Task: estimate the r2SCAN result for V₆CrGe (space group P3).
Answer: calculated density 6.836 g/cc, mean nearest-neighbour distance 2.404 Å, unit-cell edge length a 6.669 Å and unit-cell parameter c 8.141 Å

Q: What does PBEsol give for FeNi₂Ge (space group Fm3̄m)?
A: The calculated density is 8.890 g/cc, the mean nearest-neighbour distance is 2.461 Å, the unit-cell edge length a is 5.685 Å and the average Ni-site bond length (8 nearest neighbors) is 2.461 Å.

Task: estimate the PBEsol result for KTaO₂ (space group P6₃/mmc).
Answer: calculated density 8.430 g/cc, mean nearest-neighbour distance 2.259 Å, unit-cell edge length a 2.989 Å, unit-cell parameter c 12.84 Å and average K-site bond length (6 nearest neighbors) 2.586 Å

Q: What does PBEsol give for HfNbMo₂N₄ (space group P3̄m1) (P3̄m1 configuration, 33% heteroatomic pairs)?
A: The calculated density is 10.43 g/cc, the mean nearest-neighbour distance is 2.158 Å, the unit-cell edge length a is 2.959 Å and the unit-cell parameter c is 21.80 Å.

Task: estimate the PBEsol result for Ni8AgAu3 (space group P-6m2).
Answer: calculated density 12.60 g/cc, mean nearest-neighbour distance 2.456 Å, unit-cell edge length a 4.218 Å, unit-cell parameter c 9.995 Å and average Au-site bond length (11 nearest neighbors) 2.612 Å

Task: estimate the r2SCAN result for Ti₅Mo (space group P6/mmm).
Answer: calculated density 5.593 g/cc, mean nearest-neighbour distance 2.672 Å, unit-cell edge length a 4.585 Å, unit-cell parameter c 5.468 Å and average Mo-site bond length (14 nearest neighbors) 2.926 Å

Q: What does r2SCAN give for YV₂Ru₃ (space group P4/mmm)?
A: The calculated density is 8.827 g/cc, the mean nearest-neighbour distance is 2.616 Å, the unit-cell edge length a is 3.020 Å, the unit-cell parameter c is 10.19 Å and the average V-site bond length (8 nearest neighbors) is 2.577 Å.

Q: What does r2SCAN+rVV10 give for Ge₆H₁₈F₂N₂Pd (space group C2/m)?
A: The calculated density is 3.009 g/cc, the mean nearest-neighbour distance is 1.466 Å, the unit-cell edge length a is 9.705 Å, the cell length b is 7.914 Å, the unit-cell parameter c is 9.008 Å and the β angle of the conventional unit cell is 92.08 °.

Q: What does PBEsol give for ordered MnS₀.₅Te₀.₅ (space group Pmc2₁)?
A: The calculated density is 4.410 g/cc, the mean nearest-neighbour distance is 2.471 Å, the unit-cell edge length a is 4.145 Å, the cell length b is 7.219 Å, the unit-cell parameter c is 6.783 Å and the average Mn-site bond length (4 nearest neighbors) is 2.553 Å.

Task: estimate the HSE06 result for C₄H₇BrINSe₂ (space group Cc).
Answer: calculated density 2.600 g/cc, mean nearest-neighbour distance 1.419 Å, unit-cell edge length a 17.26 Å, cell length b 6.188 Å, unit-cell parameter c 13.21 Å and β angle of the conventional unit cell 128.3 °

Task: estimate the r2SCAN result for ZnCrF₆ (space group R3̄).
Answer: calculated density 4.022 g/cc, mean nearest-neighbour distance 1.850 Å, unit-cell parameter c 13.33 Å and average Zn-site bond length (6 nearest neighbors) 2.016 Å

Q: What does PBEsol give for Mn2MoN (space group R-3m) (remark: not the ground state)?
A: The calculated density is 8.501 g/cc, the mean nearest-neighbour distance is 2.122 Å, the unit-cell edge length a is 2.737 Å, the unit-cell parameter c is 19.86 Å and the minimum nearest-neighbour distance for Mo is 2.720 Å.

Q: What does r2SCAN give for TiAgSi₂ (space group P4/nmm)?
A: The calculated density is 5.769 g/cc, the mean nearest-neighbour distance is 2.637 Å, the unit-cell edge length a is 3.684 Å, the unit-cell parameter c is 8.988 Å and the average Ti-site bond length (8 nearest neighbors) is 2.676 Å.

Task: estimate the PBEsol result for TiNi₄Ge₅ (space group P4/mmm).
Answer: calculated density 8.182 g/cc, mean nearest-neighbour distance 2.533 Å, unit-cell edge length a 2.894 Å, unit-cell parameter c 15.64 Å and mean radius of the first coordination shell around the germanium site 2.535 Å

Q: What does r2SCAN give for AuAg (space group Pm3̄m)?
A: The calculated density is 14.37 g/cc, the mean nearest-neighbour distance is 2.839 Å, the unit-cell edge length a is 3.278 Å and the minimum nearest-neighbour distance for Au is 2.839 Å.

Q: What does r2SCAN give for AgRh₇ (space group R3̄m)?
A: The calculated density is 12.13 g/cc, the mean nearest-neighbour distance is 2.677 Å, the unit-cell edge length a is 2.708 Å, the unit-cell parameter c is 53.55 Å and the average Rh-site bond length (12 nearest neighbors) is 2.707 Å.

Q: What does HSE06+D3 give for C₁₄H₂₄Ge₂ (space group C2/m)?
A: The calculated density is 1.398 g/cc, the mean nearest-neighbour distance is 1.135 Å, the unit-cell edge length a is 14.10 Å, the cell length b is 10.61 Å, the unit-cell parameter c is 5.614 Å and the β angle of the conventional unit cell is 107.3 °.

Task: estimate the PBEsol result for Na₂ScInCl₆ (space group R3) (R3 configuration, 50% heteroatomic pairs).
Answer: calculated density 2.724 g/cc, mean nearest-neighbour distance 2.599 Å, unit-cell edge length a 7.028 Å and unit-cell parameter c 35.78 Å

Q: What does r2SCAN+D3(BJ) give for SnF4 (space group C2/c)?
A: The calculated density is 5.918 g/cc, the mean nearest-neighbour distance is 2.014 Å, the unit-cell edge length a is 6.583 Å, the unit-cell parameter c is 6.835 Å, the β angle of the conventional unit cell is 93.82 ° and the average Sn-site bond length (4 nearest neighbors) is 2.015 Å.
Measurements on SnF4 (tetragonal, I4/mmm) find a density of 4.78 g/cm³ (298 K).

Task: estimate the PBEsol result for La₂Ga₄Si₄ON (space group P4/mmm).
Answer: calculated density 5.335 g/cc, mean nearest-neighbour distance 2.188 Å, unit-cell edge length a 4.448 Å, unit-cell parameter c 11.00 Å and average Ga-site bond length (4 nearest neighbors) 2.460 Å

Task: estimate the r2SCAN result for Sc4IrAu2Zn (space group R-3m).
Answer: calculated density 9.324 g/cc, mean nearest-neighbour distance 2.812 Å, unit-cell edge length a 4.713 Å, unit-cell parameter c 23.09 Å and average Au-site bond length (14 nearest neighbors) 3.085 Å

Q: What does HSE06+D3 give for CO2 (space group P42/mnm)?
A: The calculated density is 1.608 g/cc, the mean nearest-neighbour distance is 1.162 Å, the unit-cell parameter c is 4.817 Å and the minimum nearest-neighbour distance for C is 1.162 Å.
Measurements on CO2 (solid, Pa-3) find a density of 1.56 g/cm³ (solid).

Task: estimate the r2SCAN+D3(BJ) result for NbSeS (space group Pm).
Answer: calculated density 5.501 g/cc, mean nearest-neighbour distance 2.500 Å, unit-cell edge length a 5.892 Å, cell length b 3.415 Å, unit-cell parameter c 12.43 Å and β angle of the conventional unit cell 100.2 °

Q: What does r2SCAN give for Mg4CuPdGe2 (space group P-6m2)?
A: The calculated density is 4.844 g/cc, the mean nearest-neighbour distance is 2.685 Å, the unit-cell edge length a is 4.333 Å, the unit-cell parameter c is 8.695 Å and the average Cu-site bond length (11 nearest neighbors) is 2.793 Å.

Task: estimate the HSE06 result for MgHg₄Zn₃Te₈ (space group P3m1).
Answer: calculated density 6.481 g/cc, mean nearest-neighbour distance 2.737 Å, unit-cell edge length a 4.518 Å, unit-cell parameter c 29.62 Å and average Te-site bond length (4 nearest neighbors) 2.772 Å

Q: What does r2SCAN give for Mo4Co2NiPt (space group Pmm2)?
A: The calculated density is 11.71 g/cc, the mean nearest-neighbour distance is 2.609 Å, the unit-cell edge length a is 2.659 Å, the cell length b is 4.293 Å, the unit-cell parameter c is 18.77 Å and the average Pt-site bond length (12 nearest neighbors) is 2.703 Å.

Task: estimate the r2SCAN result for CoCu3Al8 (space group C222).
Answer: calculated density 4.575 g/cc, mean nearest-neighbour distance 2.454 Å, unit-cell edge length a 4.749 Å, cell length b 8.376 Å, unit-cell parameter c 8.494 Å and average Co-site bond length (10 nearest neighbors) 2.465 Å

Q: What does HSE06+D3 give for C8H7NTe2 (space group P21)?
A: The calculated density is 2.511 g/cc, the mean nearest-neighbour distance is 1.213 Å, the unit-cell edge length a is 4.155 Å, the cell length b is 7.522 Å, the unit-cell parameter c is 15.76 Å and the β angle of the conventional unit cell is 90.34 °.

Q: What does PBEsol give for MgCd (space group P4/mmm)?
A: The calculated density is 5.519 g/cc, the mean nearest-neighbour distance is 3.012 Å, the unit-cell edge length a is 3.250 Å, the unit-cell parameter c is 3.895 Å and the minimum nearest-neighbour distance for Cd is 3.012 Å.

Q: What does r2SCAN give for Ni5InAs (space group P4/mmm)?
A: The calculated density is 8.941 g/cc, the mean nearest-neighbour distance is 2.406 Å, the unit-cell edge length a is 3.724 Å, the unit-cell parameter c is 6.472 Å and the average In-site bond length (12 nearest neighbors) is 2.631 Å.

Task: estimate the r2SCAN result for HfSb (space group P4/nmm).
Answer: calculated density 10.75 g/cc, mean nearest-neighbour distance 2.915 Å, unit-cell edge length a 3.884 Å, unit-cell parameter c 6.150 Å and minimum nearest-neighbour distance for Hf 2.915 Å

Q: What does r2SCAN give for PtAgRu6 (space group P4/mmm)?
A: The calculated density is 13.38 g/cc, the mean nearest-neighbour distance is 2.690 Å, the unit-cell edge length a is 3.831 Å, the unit-cell parameter c is 7.688 Å and the average Ru-site bond length (12 nearest neighbors) is 2.712 Å.